Computed values

DFT-r2SCAN predicts that an O atom (bonded to 3 Ga; 2.58 Å from the defect) at an O vacancy holding two H (charge +2; as one H on metal and a hydroxyl; the missing O was bonded to 3 Ga; nearest metals Ga at 1.6 Å, Ga at 2.0 Å, Ga at 2.7 Å, Ga at 3.4 Å and Ga at 3.4 Å) in gallium zinc oxide (amorphous, 2 Ga per 1 Zn) (remark: such values missed their lab check; a learned potential made the glass; includes a lasting rearrangement of the glass) has an oxygen-17 quadrupolar coupling C_Q of 5.72 MHz and an EFG tensor asymmetry of 0.19.

transition-state theory on optB88-vdW//r2SCAN+rVV10 gives the reaction N-H* + BCl3 → N-BCl2* + HCl on amorphous Si2N2O with 1.7 NH2, 3.4 OH and 3.4 NH per nm² (1.18 nm² cell, gas at 10 Pa) (remark: r2SCAN+rVV10 missed its lab check on sticking probabilities; its edge-sharing tetrahedra may be unusually reactive; one patch of a glass that a learned potential made; the slab has a lower form; with estimated vibrations) a log10 of the reactive sticking coefficient at 250 °C of 0.0.

r2SCAN with semicore states gives an O atom (bonded to 1 In and 2 Zn at 1.84 to 2.05 Å) in amorphous In-Zn oxide (In:Zn = 1:2) (defect-free, quenched sample 1) (remark: such values missed their lab check; a learned potential made the glass) an oxygen-17 quadrupolar coupling C_Q of 4.78 MHz.

r2SCAN+rVV10 predicts that an adsorbed Rh3 cluster on an α-cristobalite SiO₂(101) slab with areal densities of 2.4 nm⁻² for OSi(CH3)3 and 2.4 nm⁻² for OH (best structure from the search, no reaction with the substrate) (remark: this method missed its lab check; may include a change of the surface itself; an atom lies within the surface; rests on an intact structure that is metastable against reacting with the surface; the flat form isn't level) has an energy per atom above the bulk-metal reference of 3.17 eV and an average binding energy per atom of the supported cluster, free-atom reference (positive = bound) of 2.62 eV.

harmonic transition-state theory on RPBE//rev-vdW-DF2 predicts that the surface reaction SiF₂I₂* → SiFI₂* + F* on the Si-terminated MnP-type RhSi(011) surface (axes b < a < c) (remark: the path may rise further; only an estimate, as no saddle converged; further bonds break past the saddle) has a lg(k_rev/s⁻¹) at 300 °C, site-normalised, unit coverages of -2.1 and a log10 of the reactive sticking coefficient at 300 °C of -10.5.

r2SCAN with semicore states gives an O atom (bonded to 2 Ga and 1 Zn at 1.81 to 1.93 Å) in amorphous phase of InGaZnO₄ (3 K/ps quench) (quenched sample no. 3, free of defects) (remark: such values missed their lab check; a learned potential made the glass) an oxygen-17 quadrupolar coupling C_Q of 5.25 MHz.

r2SCAN-D4/SMD//B3LYP-D4 predicts that the aqueous oxidation of the Si-Si bond of SiF2-Si on an edge of a ten-atom cage cut from silicon and capped with H, as on a (100) face (a cluster model of silicon) by HO2⁻ (3 further explicit waters, etchant at 1 mol/L, multistep oxidation) (remark: this method missed its lab check) has a G(reactant complex) − G(separated reactants) at 25 °C of 24.7 kJ mol⁻¹, a Gibbs free energy of the intermediate (adduct) relative to the separated reactants at 25 °C of -43.7 kJ mol⁻¹, a G(TS2) − G(separated reactants) for Si–O bond making, Si–Si and O–O bond breaking and H transfer at 25 °C of -56.6 kJ mol⁻¹ and a Gibbs free energy of the product complex relative to the separated reactants at 25 °C of -557.2 kJ mol⁻¹.

scalar-relativistic MP2 gives an isolated neutral Fe–Mo atom pair (lowest electronic state found, unrestricted calculation) (remark: less sure, as one determinant describes the pair poorly; unlike r2SCAN's) a 2M_S at R = 1.1 Å of 2, a 2M_S at R = 1.5 Å of 0.00 and a 2M_S at R = 1.6 Å of 0.00.

RPBE//rev-vdW-DF2 predicts that C₂H₆ on the mixed aluminum/iridium-terminated IrAl (110) surface (remark: the same calculation in rev-vdW-DF2 missed its lab check) has an adsorption energy E_ads (negative = bound) of 0.12 eV and an E_form using CH₄ gas and H₂ gas as references of 0.95 eV.

LAK on r2SCAN geometries predicts that an O atom (bonded to 2 In and 1 Ga at 1.83 to 2.20 Å) in amorphous oxide with a metal composition of In:Ga:Zn = 1:2:1 (quenched sample no. 3, free of defects) (remark: such values missed their lab check; a learned potential made the glass) has an oxygen-17 quadrupolar coupling C_Q of 3.93 MHz.

ωB97M-V//ωB97X-D3(BJ) gives gaseous ReCl⁺ (cation of: rhenium monochloride) a ground-state multiplicity of 6.

transition-state theory on optB88-vdW//r2SCAN+rVV10 predicts that the reaction HfCp2Cl2 → HfC10H8Cl* + H* + H* + Cl* (in which further bonds part too; HfCp2Cl2 = dichlorobis(cyclopentadienyl)hafnium) on W(110) (clean surface) (1.13 nm² supercell, gas pressure 10 Pa) (remark: r2SCAN+rVV10 missed its lab check on sticking probabilities; other bonds change too; the adsorbed molecule has a nearly broken bond; the saddle covers only part of the step; the saddle may be that of another motion; with estimated vibrations) has a common logarithm of the net per-site reaction rate in s⁻¹ at 150 °C, competition from other reactions ignored of 4.1, a common logarithm of the net per-site reaction rate in s⁻¹ at 250 °C, competition from other reactions ignored of 4.1, a common logarithm of the net per-site reaction rate in s⁻¹ at 350 °C, competition from other reactions ignored of 4.0 and a common logarithm of the net per-site reaction rate in s⁻¹ at 450 °C, competition from other reactions ignored of 4.0.

LC-ωPBE-D3(BJ)/SMD//B3LYP-D4 gives the reaction in which aqueous H₂O₂ retains its O–O bond while splitting the Nb–N bond of a NbO(OH)₂-NHNbO(OH)₂ cluster mimicking an oxidized niobium nitride surface (pathway with the entering group first bound to the metal, at 1 M etchant with 3 more explicit waters) (remark: this method missed its lab check; in ωB97M-V/SMD it lies below a neighboring minimum, so is no barrier from that side; includes the metal's uptake of water; the metal may hold too few waters; forms with a further bridge, which can be much lower, were left out) a relative free energy of the second transition structure (H transfer) at 25 °C, with the sum of the isolated reactants set to zero of -50.0 kJ mol⁻¹.

RPBE on rescaled rev-vdW-DF2 geometries gives Si in place of one Nb atom 2.2 Å below the Nb(110) surface (remark: the same calculation in rev-vdW-DF2 missed its lab check on pure metals) an energy to replace one niobium atom with silicon using the elemental solids as reservoirs of -0.70 eV and a segregation energy E_seg with respect to the same type of site at a depth of 4.6 Å (negative if this site is favoured) of 0.33 eV.

r2SCAN+rVV10 gives B_P substitutional impurity in free-standing 2D black phosphorus (phosphorene) (remark: such values missed their lab check) a (0/−1) thermodynamic transition level above the valence band edge of 1.16 eV, a (0/−1) thermodynamic transition level below the conduction band edge of -0.13 eV and a (0/-1) transition level referenced to vacuum of -4.04 eV.

DFT-r2SCAN gives a Ga atom (with a share of the trapped electrons; neighbours O at 1.87, 1.94, 1.97 and 2.32 Å; nearest metal In at 2.78 Å; 1.45 Å from the defect) at an O vacancy (charge 0; the missing O was bonded to 2 In and 1 Ga; nearest metals Ga at 1.4 Å, In at 1.8 Å, In at 2.3 Å, Zn at 2.7 Å and Zn at 3.4 Å) in amorphous oxide with a metal composition of In:Ga:Zn = 4:2:3 (remark: such values missed their lab check; a learned potential made the glass; the sign means little, as η is near 1) a ⁷¹Ga quadrupole coupling constant (C_Q) of -12.5 MHz and an EFG tensor asymmetry of 0.78.